First-principles data

Q: What does B2GP-PLYP-D3(BJ)//ωB97X-D3(BJ) give for gaseous Ni(PF3)4 (name: tetrakis(trifluorophosphine)nickel) (remark: not checked against measurements; the double hybrid and the other functionals disagree)?
A: The vertical ionization energy is 11.21 eV and the adiabatic ionization energy is 10.23 eV.

Q: What does PBEsol on rescaled r2SCAN geometries give for a free-standing 3.11 nm thick (111) film of Ir (Fm-3m) (14 atomic layers) (remark: not checked against measurements)?
A: The excess energy over the bulk crystal (0 K) is 0.152 eV/atom and the excess energy per nominal surface area (0 K) is 2.68 J/m².

Task: estimate the transition-state theory on HSE06-D3(BJ)//r2SCAN+rVV10 result for the reaction SiH3CH3(g) → SiH2CH3* + H* (dissociative adsorption) at the two atoms of one dimer (bare Ge and bare Ge) on bare Si(001)-2×1 surface (surface supercell of 2.36 nm²) (remark: r2SCAN+rVV10 missed its lab check on barriers).
Answer: log10 of the rate of crossing the barrier in s⁻¹ (from the gas at 1 Torr, per free site, 400 °C) 1.7, log10 of the rate of crossing the barrier in s⁻¹ (from the gas at 1 Torr, per free site, 600 °C) 1.9, log10 of the rate of crossing the barrier in s⁻¹ (from the gas at 1 Torr, per free site, 800 °C) 2.0, log10 of the rate of crossing the barrier in s⁻¹ (from the gas at 1 Torr, per free site, 1000 °C) 2.2, log10 of the rate constant of crossing the barrier in s⁻¹ (from the adsorbed state, 400 °C) 7.7 and log10 of the rate constant of crossing the barrier in s⁻¹ (from the adsorbed state, 600 °C) 8.7

Q: What does PBE0-D3(BJ)//ωB97X-D3(BJ) give for the gas-phase dissociative electron attachment e⁻ + Ir(MeCp)(C2H4) → Ir(C2H4) + MeCp⁻ (remark: not checked against measurements)?
A: The thermochemical threshold energy at 0 K is 2.38 eV.

Task: estimate the PBE0-D3(BJ)//ωB97X-D3(BJ) result for the dissociative (e,2e) ionization of gas-phase HfCl3(NCO) to NCO⁺ and neutral HfCl3 (remark: not checked against measurements).
Answer: thermochemical threshold energy at 0 K 17.13 eV

Task: estimate the r2SCAN on r2SCAN+rVV10 geometries result for a C atom (in C2H5S; bonded to 2 H, C and S) of the adsorbed product of the step OH* + EtSH → SEt* + H2O on hydroxylated bixbyite Y2O3(111), with 3.1 bridging OH per nm² (coverage 0.52 per nm²) (remark: the product may have lower forms).
Answer: Bader charge of C (ground state) -0.03 e, Bader charge of C (with the core hole, counting its charge) -1.04 e and adsorbate's gain of Bader electrons with the core hole (which overstates the charge transfer) 0.18

Q: What does HSE06 ΔSCF on r2SCAN+rVV10 geometries give for a C atom (in C12H31MoN4; bonded to N and 3 C; C-N 1.48 Å, C-C 1.52 to 1.53 Å) of the adsorbed product of the step O-H* + Mo(NtBu)2(NMe2)2 → O-Mo(NtBu)(NHtBu)(NMe2)2* on α-cristobalite SiO2(101) with 4.9 single silanols per nm² (coverage 0.61 per nm²) (remark: not checked against measurements; the product may have lower forms)?
A: The core-level C 1s binding-energy shift (relative to C bonded to N and 3 C in gaseous Mo(NtBu)2(NMe2)2) is 0.10 eV.

Q: What does RPBE//rev-vdW-DF2 give for the dissociation of Al(N(CH3)2)2Cl* into Al(N(CH3)2)2* and Cl* on Al/Rh-terminated RhAl(110) (remark: this method puts whole depositions too far uphill)?
A: The reaction energy (each species adsorbed separately) is 0.23 eV.

Task: estimate the HSE06 (relaxed in HSE06) + transition-state theory with r2SCAN prefactors result for vacant O site in amorphous In–Ga–Zn oxide (In:Ga:Zn = 3:2:1) (174-atom cell, configuration 5) (remark: a learned potential made the glass; not checked against measurements).
Answer: log10 of the defect's diffusivity in cm²/s (at 100 °C, Fermi level at the conduction band minimum, with trapping at charge 0) -19.3, log10 of the defect's diffusivity in cm²/s (at 200 °C, Fermi level at the conduction band minimum, with trapping at charge 0) -15.5, log10 of the defect's diffusivity in cm²/s (at 300 °C, Fermi level at the conduction band minimum, with trapping at charge 0) -13.0 and log10 of the defect's diffusivity in cm²/s (at 400 °C, Fermi level at the conduction band minimum, with trapping at charge 0) -11.2

Task: estimate the transition-state theory on ωB97M-V//r2SCAN+rVV10 result for the reaction C3H7Cl2Si* + H2 → C3H8Cl2Si + H* at a full inhibitor layer of trichloro(propyl)silane (bound by Si(nPr)Cl3 + H* → SiC3H7Cl2* + HCl; 2.6 per nm²) on amorphous Si3N4 with 4.3 NH2 and 4.3 NH per nm² (1.16 nm² cell, gas at 10 Pa) (remark: r2SCAN+rVV10 missed its lab check on layers' densities and losses; its edge-sharing tetrahedra may be unusually reactive; one patch of a glass that a learned potential made; the slab has a lower form).
Answer: log10 of the rate constant of desorption of the gaseous product in s⁻¹ (250 °C) 11.8

Task: estimate the binary-encounter-Bethe (BEB) theory on Hartree-Fock orbitals with an ωB97M-V threshold result for gaseous PS2 (name: phosphorus disulfide) (remark: not checked against measurements; its ionization threshold is unsure).
Answer: peak total electron-impact ionization cross section 10.2 Å² and electron energy at the peak of the ionization cross section 60 eV

Task: estimate the a mean-field microkinetic model on RPBE//rev-vdW-DF2 (worse than guessing on published processes) result for thermal ALD of Ru on Ru(0001) from Ru(CO)5, then NH3 (doses: 10 Pa for 2 s then 100 Pa for 10 s, with 5 s purges) (remark: this model missed its lab check; the model has no sink for the precursor's carbon, so any that stays limits growth; unlimited, CVD-like growth from an endless supply of gas).
Answer: net Ru growth per cycle (100 °C) 770 atoms/nm², net Ru growth per cycle (200 °C) 130000 atoms/nm², net Ru growth per cycle (300 °C) 140000 atoms/nm² and net Ru growth per cycle (400 °C) 130000 atoms/nm²

Q: What does DFT (r2SCAN) give for an extra In atom in organosilicate glass (SiCOH) with two methyl groups to three Si (Fermi level at mid-gap) (remark: not checked against measurements; the glass is a bond-switching model)?
A: The most stable charge state is 1 e.

Q: What does optB88-vdW//rev-vdW-DF2 give for loss of one Cl atom from adsorbed SiCl2 to the surface, forming SiCl* and Cl*, on Si-terminated MoSi2(112) in the tetragonal phase (remark: not checked against measurements; the surface itself rearranges)?
A: The reaction energy (each species adsorbed separately) is -0.18 eV.

Task: estimate the transition-state theory on r2SCAN+rVV10 result for the reaction Si-O + H2O → Si-OH + H-O of one molecule with one Si-O bond in porous organosilicate glass (SiCOH) with a CH3:Si ratio of 2:3 (Si27C18O45H54 model) (for a single site chosen for its low-energy product, bond length 1.63 Å, the Si under attack bound to 3 O and 1 C and the departing O to 2 Si at 160° to that bond) (remark: not checked against measurements; the glass is a bond-switching model; rough, as the saddle's unstable mode wasn't resolved; no tunnelling or back reaction).
Answer: log10 of the prefactor in s⁻¹ (including the zero-point term, 900 °C) 11.2

Task: estimate the r2SCAN+rVV10//rev-vdW-DF2 result for the dissociation of adsorbed CH3CH(CH3)NC(CH3)O into adsorbed CH3CH(CH2)NC(CH3)O and H on Co(0001) (remark: the same calculation in rev-vdW-DF2 missed its lab check).
Answer: activation barrier from the adsorbed reactant 0.99 eV

Task: estimate the DFT (r2SCAN) result for interstitial W in Si2ON2 (Cmc21).
Answer: Bader charge of the W atom (defect charge +2) 1.32 e, Bader charge of the W atom (defect charge +1) 0.82 e, Bader charge of the W atom (defect charge 0) 0.51 e, Bader charge of the W atom (defect charge -1) 0.13 e, Bader charge of the W atom (defect charge -2) -0.30 e and Bader charge of the W atom (defect charge -3) -0.28 e

Task: estimate the DFT (LDA) result for layered hexagonal phase of GaN with a lanthanum cation fraction of 25%, constrained to stay flat (relaxed lattice parameters and positions (zero stress), one Ga36La12N48 SQS, no configurational averaging) (remark: not checked against measurements).
Answer: energy relative to the wurtzite phase 365.8 meV per formula unit

Q: What does ωB97M-V/SMD//B3LYP-D4 give for the Si-N cleavage reaction in silicon nitride wet etching by aqueous OH⁻ (model cluster Si(NH2)2(OH)-NHSiH3) (no further explicit waters, etchant at 1 mol/L, associative path) (remark: this method missed its lab check; with so few waters the separated reactants lie too high, so the etchant seems too reactive; ωB97M-V's Si-N barriers are far below those from measured etch rates)?
A: The gas-phase electronic part of the Gibbs energy barrier at 25 °C is 25.9 kJ/mol, the continuum solvation part of the Gibbs energy barrier at 25 °C is 40.6 kJ/mol, the zero-point part of the Gibbs energy barrier at 25 °C is -1.7 kJ/mol, the thermal enthalpy part of the Gibbs energy barrier at 25 °C is -3.6 kJ/mol and the entropic (-TΔS) part of the Gibbs energy barrier at 25 °C is 8.8 kJ/mol.

Task: estimate the vdW-DF2 result for CF2 adsorbed on bare Rh(111) (coverage 1.01 per nm², intact).
Answer: shortest bond from adsorbate C to surface Rh 2.07 Å

Q: What does optB88-vdW on rev-vdW-DF2 geometries give for an ordered monolayer of the phosphonic acid C18H39O3P (R-PO(OH)2 → RPO3H* + H*, R = octadecyl, H* on a surface anion) on bare α-Al2O3(0001) slab (1-molecule cell, 5.11 molecules/nm²) (remark: not checked against measurements; protons moved, so the layer isn't quite the equation's product; includes a rearrangement of the surface)?
A: The reaction energy per molecule (from the uncoated surface and the gas, negative if favourable) is -5.56 eV.

Q: What does transition-state theory on HSE06-D3(BJ)//r2SCAN+rVV10 give for the reaction Cl* + H* → HCl(g) (recombinative desorption) at neighbouring atoms of two dimers in one row (Si-Cl and Si-H) on otherwise H-covered Si(001)-2×1, calculated in a cell of four dimers (1.18 nm² cell) (remark: r2SCAN+rVV10 missed its lab check on barriers; a lower path may exist; the saddle may be that of another motion)?
A: The log10 of the rate constant of crossing the barrier in s⁻¹ (400 °C) is -8.3, the log10 of the rate constant of crossing the barrier in s⁻¹ (600 °C) is -3.0, the log10 of the rate constant of crossing the barrier in s⁻¹ (800 °C) is 0.3 and the log10 of the rate constant of crossing the barrier in s⁻¹ (1000 °C) is 2.6.

Q: What does LAK on r2SCAN geometries give for an H atom (neighbours Ga at 1.62 Å (which has 3 O), Ga at 1.78 Å (4 O); nearest O at 2.48 and 2.50 Å) at an O vacancy holding one H (charge -1; as H on metal; the missing O was bonded to 2 Ga and 1 Zn; nearest metals In at 1.8 Å, Zn at 2.1 Å, Ga at 2.7 Å, In at 3.0 Å and Ga at 3.1 Å) in a-In–Ga–Zn–O with cation ratio In:Ga:Zn = 1:1:2 (remark: such values missed their lab check, which had only other elements; a learned potential made the glass; it may ionize in a larger cell; metals trap two of the electrons, and in HSE06 such forms are almost never as stable as charge +1)?
A: The quadrupole coupling C_Q of ²H is 0.085 MHz and the field-gradient asymmetry η is 0.21.

Task: estimate the r2SCAN+rVV10 result for 3-hexyne adsorbed on clean TiN(100) surface (supercell area of 1.16 nm²).
Answer: shortest distance from the molecule's C to the surface's Ti 2.04 Å, elongation of the molecule's most stretched C-C bond on adsorption 9 % and net Bader charge of the adsorbed molecule -0.81 e